optB88-vdW run on Li6S2HBr [C2] finished: effective mass of electrons = 0.49 m_0
rigid-ion Morse (force field) run on SnSi2O6 [C222], uniaxial strain ∥ [010]: +2.4%, transverse dimensions constant finished: strain energy = 4.201 meV/atom, uniaxial stress (+ tensile, − compressive) = 3.364 GPa
AM05 run on KCaZrNbO6 [F-43m] finished: average volume per atom = 13 Å3/atom
PBEsol run on Pb2ZrTiO6 [P4/mmm] finished: Voigt–Reuss–Hill shear modulus = 89.33 GPa, Hill-averaged Young's modulus = 229.8 GPa, elastic stiffness c11 = 298.3 GPa, elastic stiffness c12 = 136.2 GPa, elastic stiffness c13 = 106.7 GPa [experimental value: PbZr0.5Ti0.5O3 (alloy): shear modulus 30 GPa (ceramic, sample possibly porous)]
PBE run on YZnIn [Imma], +1.5% [010] uniaxial strain finished: average volume per atom = 23 Å3/atom
HSE06 run on β-Y2Si2O7 [C2/m], +1% uniaxial strain along [001] finished: calculated band gap = 6.6 eV
HSE06@PBE run on Hf2SnO6 [I4/mmm], 4 GPa finished: calculated band gap = 3.2 eV
LDA run on AuCu3-type ScIn3 [Pm-3m] (remark: doubtful: it includes the strain energy of another functional's geometry) finished: heat of formation = -0.4 eV atom⁻¹